amorphous HfO₂ with 6.7 OH per 100 Å² of surface, methoxo(methyl)bis(methylcyclopentadienyl)hafnium adsorbed on a full inhibitor layer of acetylacetone (enol) (bound by Hacac + OH* → C5H7O2* + H2O; 3.3 per nm²), less one molecule per cell,, surface cell area 1.19 nm² by transition-state theory on optB88-vdW//r²SCAN+rVV10 (remark: not checked against measurements; one patch of a glass that a learned potential made; with estimated vibrations) -> Arrhenius activation energy for molecular desorption (250 °C) 1.00 eV, lg(k_des/s⁻¹), molecular desorption, T = 150 °C 6.8, lg(k_des/s⁻¹), molecular desorption, T = 250 °C 9.1, lg(k_des/s⁻¹), molecular desorption, T = 350 °C 10.6
the reaction CHC(O)O* → CO2* + CH* on Ru(10-11) by RPBE//rev-vdW-DF2 -> reaction barrier measured from the adsorbed reactant 0.80 eV
amorphous In-Ga-Zn oxide (In:Ga:Zn = 2:1:2), Zn atom (bonded to 4 O; 2.47 Å from the defect) at interstitial H (charge -1; as H on metal; nearest metals Zn at 1.6 Å, In at 2.1 Å, Zn at 2.5 Å, Ga at 2.5 Å and Zn at 3.2 Å) by r2SCAN (remark: such values missed their lab check; a learned potential made the glass; usually not the lowest form at this charge; includes a lasting rearrangement of the glass) -> zinc-67 quadrupolar coupling C_Q -13.4 MHz, EFG tensor asymmetry 0.37
N on O's site in amorphous Ga2O3, at an O site originally bonded to Ga at 1.82 Å, Ga at 1.91 Å, Ga at 1.95 Å by HISS (remark: a learned potential made the glass; not checked against measurements, and a related check on crystals missed; one site in one model) -> transition level ε(1+/1-) measured down from the CBM 1.93 eV, transition level ε(1+/1-) measured from the VBM 2.78 eV
gaseous nOctSH, name: 1-octanethiol by binary-encounter-Bethe (BEB) theory on Hartree-Fock orbitals with an ωB97M-V threshold (remark: not checked against measurements) -> Maxwellian-averaged ionization rate coefficient at an electron temperature of 2 eV 4.9e-16 m³/s, Maxwellian-averaged ionization rate coefficient at an electron temperature of 3 eV 4.2e-15 m³/s, Maxwellian-averaged ionization rate coefficient at an electron temperature of 5 eV 2.9e-14 m³/s, Maxwellian-averaged ionization rate coefficient at an electron temperature of 10 eV 1.6e-13 m³/s
amorphous indium-zinc oxide (1:2 In:Zn), Zn atom (bonded to 5 O; 3.29 Å from the defect) at interstitial H (charge -1; as H on metal; nearest metals Zn at 1.6 Å, In at 2.0 Å, Zn at 2.3 Å, Zn at 2.8 Å and In at 3.3 Å) by r2SCAN (remark: not checked against measurements; a learned potential made the glass; usually not the lowest form at this charge; without the cell's charged background, about 0.2 eV higher per unit of positive charge; with the core hole its sign may differ) -> initial-state Zn 1s binding energy relative to the average for zinc in the defect-free film -0.67 eV, initial-state chemical shift of the Zn 1s XPS binding energy from the same atom's defect-free value 0.04 eV
Nb6Zn7 in R-3m, r2SCAN structure by r²SCAN + Boltzmann transport with a constant mean free path (remark: this method missed its lab check; the bands' parts of the mean Hall coefficient nearly cancel, so unequal scattering could change even its sign) -> 295 K Hall concentration (unsigned, from the mean Hall coefficient) 1.02 ×10²² cm⁻³, carrier Hall mobility normalised to a mean free path of 1 nm at 295 K 1.93 cm² V⁻¹ s⁻¹
gas-phase electron-impact dissociative ionization GaF₂ + e⁻ → F⁺ + GaF + 2e⁻ by PBE0-D3(BJ)//ωB97X-D3(BJ) (remark: not checked against measurements) -> 0 K thermochemical threshold energy 20.31 eV